First-principles data

formula  symmetry  case  theory  density of states N(E) averaged over approximately E_F ± 0.4 eV [states/eV per atom]
PdAg8  #139  neutral silver vacancy (V_Ag) (next to 11 Ag and 1 Pd), simulation box of 27 atoms  r²SCAN  0.239